DFT results

crystal; system; theory; remark; result
non-crystalline In–Ga–Zn oxide with [In]:[Ga]:[Zn] = 3:1:1; "O atom (neighbours In at 2.14 Å (which has 4 O), In at 2.21 Å (3 O), In at 2.23 Å (5 O), In at 2.28 Å (6 O); 3.11 Å from the defect) at an O vacancy with one H 2.2 Å away (charge 0; as H on metal; the missing O was bonded to 2 In and 1 Ga; the metals nearest to the vacant site are In at 1.7 Å, Ga at 1.9 Å, In at 2.9 Å, Zn at 3.2 Å and In at 3.4 Å)"; DFT (r2SCAN); "a learned potential made the glass; it may ionize in a larger cell; this form is never the stable one in HSE06"; "Ns↑ − Ns↓ in the atom's PAW sphere 0.005 electrons; atomic p spin population (PAW sphere) 0.022 electrons"
amorphous oxide of Ga and Zn in the atomic ratio 5:1; "Ga atom (neighbours O at 1.86, 1.92, 1.92, 1.94 and 2.03 Å; nearest metal Ga at 2.83 Å; 7.41 Å from the defect) at an O vacancy (charge +1; the missing O was bonded to 4 Ga; nearest metals Ga at 1.8 Å, Ga at 2.0 Å, Ga at 2.2 Å, Ga at 2.4 Å and Ga at 3.0 Å)"; HSE06 on r²SCAN geometries; "a learned potential made the glass; this form is never the stable one in HSE06"; "Ns↑ − Ns↓ in the atom's PAW sphere 0.003 electrons; atomic p spin population (PAW sphere) 0.002 electrons; d-orbital spin population in the atom's PAW sphere 0.001 electrons"
amorphous oxide of In and Ga in the atomic ratio 1:5; "Ga atom (neighbours O at 1.86, 1.91, 2.02 and 2.07 Å; nearest metal Ga at 2.82 Å; 1.81 Å from the defect) with the most spin in its sphere at an O vacancy with one H 3.3 Å away (charge 0; as H on metal; the missing O was bonded to 3 Ga; the metals nearest to the vacant site are Ga at 1.4 Å, Ga at 1.8 Å, Ga at 2.2 Å, Ga at 3.2 Å and Ga at 3.6 Å)"; HSE06 on r²SCAN geometries; "a learned potential made the glass; this form is never the stable one in HSE06"; "Ns↑ − Ns↓ in the atom's PAW sphere 0.095 electrons; atomic p spin population (PAW sphere) 0.098 electrons; d-orbital spin population in the atom's PAW sphere 0.014 electrons"
non-crystalline In–Ga–Zn oxide with [In]:[Ga]:[Zn] = 2:3:1; "O atom (neighbours Ga at 1.86 Å (which has 4 O), Ga at 1.91 Å (3 O), In at 2.13 Å (5 O); 2.89 Å from the defect) at an O vacancy holding one H (charge 0; as H on metal; the missing O was bonded to 1 In, 2 Ga and 1 Zn; nearest metals Ga at 1.8 Å, Ga at 2.2 Å, In at 2.4 Å, Zn at 2.9 Å and Ga at 3.6 Å)"; DFT (r2SCAN); "a learned potential made the glass; it may ionize in a larger cell; this form is never the stable one in HSE06"; "Ns↑ − Ns↓ in the atom's PAW sphere 0.007 electrons; atomic p spin population (PAW sphere) 0.052 electrons"
amorphous In-Ga-Zn oxide (In:Ga:Zn = 1:4:1); "H atom (neighbours Ga at 1.60 Å (which has 3 O), Ga at 2.07 Å (3 O); nearest O at 2.62 and 2.81 Å) at an O vacancy holding one H (charge 0; as H on metal; the missing O was bonded to 2 Ga and 1 Zn; nearest metals Ga at 1.8 Å, Ga at 1.9 Å, Zn at 2.1 Å, Zn at 3.5 Å and In at 3.7 Å)"; LAK on r²SCAN geometries; "a learned potential made the glass; it may ionize in a larger cell; this form is never the stable one in HSE06"; Ns↑ − Ns↓ in the atom's PAW sphere -0.011 electrons
Ga2O3 with an amorphous structure; "O atom (neighbours Ga at 1.82 Å (which has 4 O), Ga at 1.85 Å (3 O), Ga at 2.18 Å (5 O); 2.17 Å from the defect) at an O vacancy with one H 3.4 Å away (charge 0; as H on metal; the missing O was bonded to 3 Ga; the metals nearest to the vacant site are Ga at 2.2 Å, Ga at 2.4 Å, Ga at 2.6 Å, Ga at 3.1 Å and Ga at 3.3 Å)"; HSE06 on r²SCAN geometries; "a learned potential made the glass; this form is never the stable one in HSE06"; "Ns↑ − Ns↓ in the atom's PAW sphere 0.006 electrons; atomic p spin population (PAW sphere) 0.048 electrons"
amorphous InGaZnO4 (cooled at 270 K/ps); "Ga atom (neighbours O at 1.86, 1.87, 1.88 and 1.89 Å; nearest metal Ga at 3.10 Å; 4.35 Å from the defect) at an O vacancy with one H 3.7 Å away (charge 0; as H on metal; the missing O was bonded to 2 In and 1 Ga; the metals nearest to the vacant site are In at 2.0 Å, Zn at 2.2 Å, Zn at 2.6 Å, Zn at 2.7 Å and Ga at 2.9 Å)"; LAK on r²SCAN geometries; "a learned potential made the glass; it may ionize in a larger cell"; "Ns↑ − Ns↓ in the atom's PAW sphere 0.002 electrons; atomic p spin population (PAW sphere) 0.001 electrons; d-orbital spin population in the atom's PAW sphere 0.000 electrons"